First-principles data

Within r2SCAN+rVV10, the reaction HfCp(OMe)3 → C8H13HfO3* + H* (by C-H scission, with the H going to the surface's N; HfCp(OMe)3 = (cyclopentadienyl)trimethoxohafnium) on clean distorted cubic-phase TaN(100) (A = 1.54 nm² per cell) (remark: not checked against measurements; a structure isn't fully relaxed; the ideal slab's distortion is peculiar to this cell) is found to have a reaction energy (from the separated reactants to the adsorbed products, with the surface annealed) of -4.05 eV.

Within rev-vdW-DF2//r2SCAN+rVV10, the reaction Ru(acac)2(CO)2 → C12H13O6Ru* + H* (by C-H scission; Ru(acac)2(CO)2 = bis(acetylacetonato)dicarbonylruthenium) on bare Cu(111) slab (A = 1.48 nm² per cell) (remark: not checked against measurements) is found to have a reaction energy (from the separated reactants to the adsorbed products, with the surface annealed) of -0.30 eV.

Within rev-vdW-DF2//r2SCAN+rVV10, the reaction [C6H8]H* + RuO4 → [C6H8]ORuO2(OH)* at a full inhibitor layer of 1-hexyne (bound by BuCCH → C6H9* + ½ H2; 6.3 per nm²) on bare Ru(0001) (1.57 nm² cell) (remark: not checked against measurements) is found to have a reaction energy (from the separated reactants to the adsorbed products) of -1.27 eV.

The reaction O-[C3H9Si]* + GaMe3 → O-GaMe2* + [C3H9Si]Me (GaMe3 = trimethylgallium) at a full inhibitor layer of (dimethylamino)trimethylsilane (bound by SiMe3(NMe2) + H* → SiC3H9* + C2H7N; 2.8 per nm²), less one molecule per cell, on amorphous SiO2 surface with an OH density of 4.1 nm⁻² (A = 1.45 nm² per cell) was studied in r2SCAN+rVV10 (remark: not checked against measurements; includes a rearrangement of the surface; one patch of a glass that a learned potential made; the slab has a lower form), where its reaction energy (from the separated reactants to the adsorbed products) equals -0.22 eV and its reaction energy (from the separated reactants to the separated products) equals -0.05 eV.

The reaction C8H11O3Si* + H* → C8H12O3Si at a full inhibitor layer of trimethoxy(phenyl)silane (bound by SiPh(OMe)3 + H* → SiC8H11O2* + CH4O; 2.5 per nm²) on amorphous HfO2 surface with an OH density of 6.7 nm⁻² (A = 1.19 nm² per cell) was studied in ωB97M-V//r2SCAN+rVV10 (remark: r2SCAN+rVV10 missed its lab check on layers' densities and losses; one patch of a glass that a learned potential made), where its reaction energy (to the adsorbed products) equals 0.86 eV, its reaction energy (to the separated products) equals 2.38 eV and its desorption energy of the gaseous product equals 1.52 eV.

Within r2SCAN+rVV10, the reaction HfCp(NMe2)3 → C11H22HfN3* + H* (by C-H scission; HfCp(NMe2)3 = (cyclopentadienyl)tris(dimethylamido)hafnium) at a full inhibitor layer of (dimethylamino)dimethyl(octyl)silane (bound by SiMe2(nOct)(NMe2) → SiC11H26N* + CH3*; 1.3 per nm²) on bare W(110) (1.48 nm² cell) (remark: not checked against measurements) is found to have a reaction energy (from the separated reactants to the adsorbed products) of -0.27 eV.

Within r2SCAN+rVV10, the reaction O-H* + Ru(cymene)(chd) → O-Ru(chd)(cymene·H)* (Ru(cymene)(chd) = (1,3-cyclohexadiene)(p-cymene)ruthenium) on OH-covered wurtzite CoO(0001) (5.7 bridging OH/nm²) as a model for the native oxide on Co (A = 1.40 nm² per cell) (remark: not checked against measurements) is found to have a reaction energy (from the separated reactants to the adsorbed products) of -0.40 eV.

Within HSE06-D3(BJ)//r2SCAN+rVV10, the reaction Ru(cymene)(chd·H)* + H2 → RuH(cymene)* + chd·H2 on amorphous Si3N4 with 4.3 NH2 and 4.3 NH per nm², carrying the product of N-H* + Ru(cymene)(chd) → N-Ru(cymene)(chd·H)* (1.16 nm² cell) (remark: not checked against measurements; its edge-sharing tetrahedra may be unusually reactive; one patch of a glass that a learned potential made; the reference surface relaxed to a lower form; the slab has a lower form; the surface rearranged as it relaxed) is found to have a reaction energy (from the separated reactants to the separated products) of 1.13 eV.